Calculated properties

bare GaP(110), etch step (*P)2(*PCl)GaCl → the surface without it + GaCl(g) (GaCl leaving; once the site has reacted with 1 Cl2), 1.25 nm² cell | RPBE//r²SCAN+rVV10 (remark: not checked against measurements) | energy of reaction with the products at infinite separation 1.81 eV | energy of the desorbed gaseous product relative to its adsorbed state 0.55 eV
the reaction Al(C2H5)Cl2* → AlCl2* + C2H5* on Al-terminated Ni2Al3(10-11) | optB88-vdW//rev-vdW-DF2 (remark: this method puts whole depositions too far uphill) | ΔrE for separately adsorbed species 0.24 eV
bare α-Al2O3(0001), etch step *AlF2 + HF(g) → *AlF2-F + H (on 1 O), where F is shared with Al (HF splitting its H-F bond; once the site has reacted with 2 HF), 1.37 nm² cell | rev-vdW-DF2//r²SCAN+rVV10 (remark: not checked against measurements) | E(product) − E(separated reactants) -3.19 eV
reaction Ru(Me-amd)2(CO)2* → Ru(Me-amd)(CO)2* + Me-amd* on Ru(0001), Me-amd: N,N'-dimethylacetamidinate | optB88-vdW//rev-vdW-DF2 (remark: this method puts whole depositions too far uphill; a ligand is bound by another atom than usual) | ΔrE for separately adsorbed species -0.58 eV
reaction CHCCHCHCC* → CCHCHCC* + CH* on Al-terminated D0₂₃-ZrAl₃(110) | r²SCAN+rVV10//rev-vdW-DF2 (remark: not checked against measurements) | ΔrE for separately adsorbed species -0.11 eV
clean (101̄0) surface of GaN, reaction Si2H6(g) → SiH3* + SiH3* (dissociative adsorption; SiH3 goes to the Ga atom and SiH3 to the N atom) at two bonded surface atoms (bare Ga and bare N), cell cross-section 1.32 nm² parallel to the surface | RPBE//r²SCAN+rVV10 (remark: not checked against measurements) | energy of the product relative to the separated reactants -1.67 eV
otherwise H-covered 3C-SiC(001)-2×1, reaction H(g) + CH3* → CH2* + H2(g) (abstraction by a radical) at a surface Si atom, neighbouring Si atom carrying H, lateral cell area 1.52 nm² | HSE06-D3(BJ)//r²SCAN+rVV10 (remark: not checked against measurements) | energy change on going from the separated reactants to the separated products -0.18 eV | ΔE_rxn from the separated reactants to the adsorbed products, prior to desorption -0.25 eV | energy needed to release the adsorbed product into the gas phase 0.06 eV
dissociation of adsorbed C₂H₂ into adsorbed CHC and H on Rh(100) | r²SCAN+rVV10//rev-vdW-DF2 (remark: not checked against measurements) | ΔrE for separately adsorbed species -0.01 eV
loss of one H atom from adsorbed N(CH₃)₂ to the Si/Ti-terminated Ti₅Si₃(0001) surface, leaving CH₃NCH₂* and H* | rev-vdW-DF2 (remark: not checked against measurements; the program warned about an electronic state) | ΔrE for separately adsorbed species -1.29 eV
the reaction AlCpCl2* → AlCpCl* + Cl* on Al-terminated NiAl(100) | RPBE//rev-vdW-DF2 (remark: this method puts whole depositions too far uphill; an adsorbate's ring lies on the surface, and has nearly left its metal) | ΔrE for separately adsorbed species -0.05 eV
SiH₃Cl* → SiH₃* + Cl* on Co/Si-terminated CoSi(100) with 2.6 acac per nm², 1.56 nm² cell, acac: acetylacetonate | r²SCAN+rVV10//rev-vdW-DF2 (remark: not checked against measurements; the slab's lower magnetic state isn't used) | ΔrE for separately adsorbed species -0.08 eV
reaction CuI* + Al* → AlI* + Cu* on Al-terminated θ-CuAl2(001) precovered with 15.7 Al per nm², 1.46 nm² of surface per periodic cell | rev-vdW-DF2 (remark: this method puts whole depositions too far uphill; the surface itself rearranges; it may split as it lands; an adsorbed state may be short-lived) | ΔrE for separately adsorbed species -0.18 eV
dissociation of adsorbed COOH into adsorbed COH and O on Ir(100) | optB88-vdW//rev-vdW-DF2 (remark: not checked against measurements) | ΔrE for separately adsorbed species 0.28 eV
reaction Al(N(CH3)2)2(iPr-amd)* → Al(N(CH3)2)2* + iPr-amd* on Al/Cu-terminated η2-CuAl(001) (axes b < c < a), iPr-amd: N,N'-diisopropylacetamidinate | rev-vdW-DF2 (remark: this method puts whole depositions too far uphill) | ΔrE for separately adsorbed species -0.78 eV
Si₂H₆* → SiH₃SiH₂* + H* on acac-precovered Mo(110) (2.3 acac/nm²), 1.75 nm² cell, acac: acetylacetonate | rev-vdW-DF2 (remark: not checked against measurements; it may split as it lands; an adsorbed state may be short-lived; the layer has a lower arrangement that the search missed) | ΔrE for separately adsorbed species -1.20 eV
β-Si₃N₄(0001) bearing 6.0 NH₂ groups and 6.0 NH groups per nm², reaction N-SiH2(NEt2)* + NH2 → N-SiH2(NH2)* + NEt2 (ligand's substitution by a radical; following N-H* + SiH2(NEt2)2 → N-SiH2(NEt2)* + HNEt2; the grafted Si is bonded to one NH of the surface), cell cross-section 1.50 nm² parallel to the surface | rev-vdW-DF2//r²SCAN+rVV10 (remark: not checked against measurements) | energy change on going from the separated reactants to the separated products -0.60 eV | ΔE_rxn from the separated reactants to the adsorbed products, prior to desorption -0.84 eV | energy needed to release the adsorbed product into the gas phase 0.23 eV